We ran r²SCAN on Sn-119 Moessbauer spectrometry of Sr2MgCu4Sn3 (No. 115) and found that its mean isomer shift against CaSnO3 or SnO2 is 1.80 mm/s.
When Sn-119 Moessbauer spectrometry of Sn2SiSe4 (No. 14) is calculated with r2SCAN+rVV10, the mean isomer shift against CaSnO3 or SnO2 is 3.59 mm/s.
When the 119Sn Mössbauer spectrum of Sn6PSe3S2 (C2/m) is calculated with r2SCAN+rVV10, the mean isomer shift against CaSnO3 or SnO2 is 3.46 mm/s.
When Sn-119 Moessbauer spectrometry of MgHgSn2As4 (No. 82) is calculated with r2SCAN+rVV10, the mean isomer shift against CaSnO3 or SnO2 is 1.79 mm/s.
We ran r2SCAN+rVV10 on the 119Sn Mössbauer spectrum of Sn2SeS3 (Pm) and found that its mean isomer shift against CaSnO3 or SnO2 is 1.16 mm/s.
When Sn-119 Moessbauer spectrometry of NbPt12Sn3 (No. 123) is calculated with r²SCAN, the mean isomer shift against CaSnO3 or SnO2 is 1.37 mm/s.
We ran r²SCAN on Sn-119 Moessbauer spectrometry of Rh2Sn3S3 (No. 148) and found that its mean isomer shift against CaSnO3 or SnO2 is 2.18 mm/s.
We ran r²SCAN on Sn-119 Moessbauer spectrometry of Ca3InSn3 (No. 12) and found that its mean isomer shift against CaSnO3 or SnO2 is 2.05 mm/s.
When the 119Sn Mössbauer spectrum of Ba2Zn4Sn3Bi (P-4m2) is calculated with r²SCAN, the mean isomer shift against CaSnO3 or SnO2 is 2.02 mm/s.
When the 119Sn Mössbauer spectrum of Ca6Pd2Sn (Immm) is calculated with r²SCAN, the mean isomer shift against CaSnO3 or SnO2 is 1.92 mm/s.
When the 119Sn Mössbauer spectrum of Nd3Mn4Sn4 (Immm) is calculated with r²SCAN, the mean isomer shift against CaSnO3 or SnO2 is 1.71 mm/s.
When Sn-119 Moessbauer spectrometry of Remeika phase Nd3Co4Sn13 (No. 223) is calculated with r²SCAN, the mean isomer shift against CaSnO3 or SnO2 is 2.16 mm/s.
When Sn-119 Moessbauer spectrometry of YGa2Sn2 (No. 63) is calculated with r²SCAN, the mean isomer shift against CaSnO3 or SnO2 is 2.42 mm/s.
We ran r²SCAN on the 119Sn Mössbauer spectrum of Sc2FeSn6 (Cmmm) and found that its mean isomer shift against CaSnO3 or SnO2 is 2.08 mm/s.
We ran r²SCAN on the 119Sn Mössbauer spectrum of La3Ru2Sn7 (Cmmm) and found that its mean isomer shift against CaSnO3 or SnO2 is 2.03 mm/s.
When Sn-119 Moessbauer spectrometry of Sr2InSn2 (No. 12) is calculated with r²SCAN, the mean isomer shift against CaSnO3 or SnO2 is 2.10 mm/s.
We ran r2SCAN+rVV10 on Sn-119 Moessbauer spectrometry of Sn6TeSe3S2 (No. 12) and found that its mean isomer shift against CaSnO3 or SnO2 is 3.48 mm/s.
We ran r²SCAN on Sn-119 Moessbauer spectrometry of CrSn2O5 (No. 2) and found that its mean isomer shift against CaSnO3 or SnO2 is 0.45 mm/s.
We ran r2SCAN+rVV10 on Sn-119 Moessbauer spectrometry of ordered SnTe0.2S0.8 (No. 12) and found that its mean isomer shift against CaSnO3 or SnO2 is 3.68 mm/s.
We ran r²SCAN on Sn-119 Moessbauer spectrometry of Y3ZnSn2 (No. 62) and found that its mean isomer shift against CaSnO3 or SnO2 is 1.74 mm/s.
When Sn-119 Moessbauer spectrometry of Ba2Sn3S8 (No. 12) is calculated with r2SCAN+rVV10, the mean isomer shift against CaSnO3 or SnO2 is 1.08 mm/s.
When Sn-119 Moessbauer spectrometry of CaYSn6 (No. 123) is calculated with r²SCAN, the mean isomer shift against CaSnO3 or SnO2 is 2.53 mm/s.
When Sn-119 Moessbauer spectrometry of Y4IrSn3 (No. 25) is calculated with r²SCAN, the mean isomer shift against CaSnO3 or SnO2 is 1.86 mm/s.
When Sn-119 Moessbauer spectrometry of La2Cu3AgSn4 (No. 115) is calculated with r²SCAN, the mean isomer shift against CaSnO3 or SnO2 is 1.85 mm/s.